Calculated properties

According to HSE06 ΔSCF on r²SCAN+rVV10 geometries, a surface Zn atom (bonded to 3 O, and to F of the adsorbate; 0.1 Å above the adsorbate-free surface's top heavy atom; Zn-O 1.93 to 2.06 Å, Zn-adsorbate F 1.86 Å; one of 2 alike) beside reacted NF3 (split into FN (on O) and 2 × F (on Zn)) on bare wurtzite ZnO(10-10) (coverage 0.75 per nm²) (remark: its lab check passed, but had no case like this; other products may be lower) has a core-level Zn 2p3/2 binding-energy shift (relative to the substrate's own line) of 0.22 eV.